DFT results

Cu at a (10-11)[1-210] STGB in hcp Ru, substitutional (Ru replaced), solute loading 7.6 atoms per nm² by LAK + Landauer transport (remark: the same calculation in r2SCAN missed its lab check on pure metals' clean boundaries; may not be converged) → added area-specific resistance vs. the undoped boundary 0.122 fΩ m², RA 0.410 fΩ m², average probability of electron reflection 40.0 %, ballistic Landauer conductance per unit area 0.9756 ×10¹⁵ S/m²
S at the Σ5 (310)[001] symmetric tilt grain boundary in fcc Cu, substitutional (Cu replaced), solute loading 2.47 atoms per nm² by PBEsol + Landauer transport (remark: the same calculation in r2SCAN missed its lab check on pure metals' clean boundaries) → added area-specific resistance vs. the undoped boundary 0.279 fΩ m², RA 0.431 fΩ m², average probability of electron reflection 33.1 %, ballistic Landauer conductance per unit area 0.7672 ×10¹⁵ S/m²
Cu on the Ru site at the Σ3 (111)[1-10] symmetric tilt grain boundary of CsCl-type RuAl, solute coverage of 1.62 nm⁻² by LAK + Landauer transport (remark: the same calculation in r2SCAN missed its lab check on pure metals' clean boundaries; the solute hardly binds there; the solute's site lies off the boundary plane; the functionals differ widely on the added resistance; may not be converged) → added area-specific resistance vs. the undoped boundary 0.36 fΩ m², RA 1.88 fΩ m², average probability of electron reflection 72.3 %, ballistic Landauer conductance per unit area 0.3837 ×10¹⁵ S/m²
interstitial C atom at the asymmetrical (3 -4 0)/(2 -11 10) boundary of a Σ75 (52.2°) bicrystal of CsCl-type NiAl, site no. 3 of 108 in order of increasing energy from a machine-learning potential, 0.81 solutes per nm² by r2SCAN + Landauer transport (remark: this method missed its lab check on pure metals' clean boundaries; may depend on the cell's size; may not be converged) → added area-specific resistance vs. the undoped boundary 0.021 fΩ m², RA 0.743 fΩ m², R̄ (incident from (3 -4 0) grain) 43.1 %, R̄ (incident from (2 -11 10) grain) 43.6 %, ballistic Landauer conductance per unit area 0.5835 ×10¹⁵ S/m²
Ag at the Σ9 (221)[1-10] symmetric tilt boundary in body-centred cubic Mo, substitutional (Mo replaced), solute loading 3.36 atoms per nm² by r2SCAN + Landauer transport (remark: this method missed its lab check on pure metals' clean boundaries; may not be converged) → added area-specific resistance vs. the undoped boundary 0.024 fΩ m², RA 0.918 fΩ m², average probability of electron reflection 52.4 %, ballistic Landauer conductance per unit area 0.5705 ×10¹⁵ S/m²
S substituting for Si at the Σ5 (310)[001] symmetric tilt grain boundary in fluorite CoSi2, solute coverage of 1.12 nm⁻² by LAK + Landauer transport (remark: the same calculation in r2SCAN missed its lab check on pure metals' clean boundaries; a lower structure may exist; may not be converged) → added area-specific resistance vs. the undoped boundary 0.28 fΩ m², RA 2.75 fΩ m², average probability of electron reflection 68.4 %, ballistic Landauer conductance per unit area 0.2486 ×10¹⁵ S/m²
W at the Σ5 (210)[001] symmetric tilt grain boundary in fcc Ir, substituting for Ir, 3.03 solute atoms per nm² by PBEsol+SOC + Landauer transport (remark: the same calculation in r2SCAN missed its lab check on pure metals' clean boundaries; may not be converged) → added area-specific resistance vs. the undoped boundary 0.197 fΩ m², RA 0.694 fΩ m², average probability of electron reflection 57.6 %, ballistic Landauer conductance per unit area 0.8301 ×10¹⁵ S/m²
S_Si at the (112)[1-10] STGB in C11b MoSi2, solute coverage of 1.22 nm⁻² by LAK + Landauer transport (remark: the same calculation in r2SCAN missed its lab check on pure metals' clean boundaries; the functionals differ widely on the added resistance; may not be converged; sensitive to the cell, as the crystal has few channels) → added area-specific resistance vs. the undoped boundary 1.5 fΩ m², RA 17.9 fΩ m², average probability of electron reflection 67.6 %, ballistic Landauer conductance per unit area 0.03773 ×10¹⁵ S/m²
W substituting for Al at the Σ5 (210)[001] symmetric tilt grain boundary in L12 Al3Sc, 2.68 solute atoms per nm² by LAK + Landauer transport (remark: the same calculation in r2SCAN missed its lab check on pure metals' clean boundaries; may not be converged) → added area-specific resistance vs. the undoped boundary 1.35 fΩ m², RA 2.91 fΩ m², average probability of electron reflection 62.6 %, ballistic Landauer conductance per unit area 0.2150 ×10¹⁵ S/m²
Co substituting for Cu at the (211) twin boundary in θ-CuAl2, solute coverage of 1.36 nm⁻² by LAK + Landauer transport (remark: the same calculation in r2SCAN missed its lab check on pure metals' clean boundaries; may include another fault beside the boundary; may not be converged) → added area-specific resistance vs. the undoped boundary 0.039 fΩ m², RA 0.987 fΩ m², average probability of electron reflection 47.9 %, ballistic Landauer conductance per unit area 0.4856 ×10¹⁵ S/m²
P at the Σ5 (310)[001] symmetric tilt grain boundary in fcc Rh, interstitial, 1.09 solute atoms per nm² by LAK + Landauer transport (remark: the same calculation in r2SCAN missed its lab check on pure metals' clean boundaries; may not be converged) → added area-specific resistance vs. the undoped boundary -0.014 fΩ m², RA 0.489 fΩ m², average probability of electron reflection 53.8 %, ballistic Landauer conductance per unit area 1.101 ×10¹⁵ S/m²